Mo7Fe in #229 by PBEsol -> density of states within about 0.2 eV of the Fermi level 0.688 states/eV per atom, spin polarisation near the Fermi level 14.38 %, largest spin moment on one atom 2.025 μB